Computed values

Within LDA+SOC, bcc argon is found to have an average electron effective mass of 0.61 m_e. Measurements on Ar (solid, Fm-3m) find an electron mass of 0.45 m_e (from Wannier series of CH3I impurity, impurity exciton spectra).

C12H10Cl2ZnN2O4 in P-1, No. 2 was studied in r²SCAN+D3(BJ), where its average electron effective mass equals 2.56 m_e.

SrYF5 in P4/mmm, No. 123 was studied in r2SCAN, where its average electron effective mass equals 0.93 m_e.

Al3N2As in Cmc21, No. 36 was studied in HSE06, where its average electron effective mass equals 0.34 m_e.

Within PBEsol, ordered Cs1.5Rb0.5Se in Fmmm, No. 69 is found to have an average electron effective mass of 0.32 m_e.

C22H24S4 in P-1, No. 2 was studied in SCC-DFTB+LJ (tight binding), where its average electron effective mass equals 4.11 m_e.

Pb6HgSTe6 in R3m was studied in PBEsol (remark: doubtful: the gap is so narrow that the bands may be inverted), where its average electron effective mass equals 0.25 m_e.

Within MS1, Ba2HfGeO6 in P4/mmm, No. 123 (remark: doubtful) is found to have an average electron effective mass of 0.35 m_e.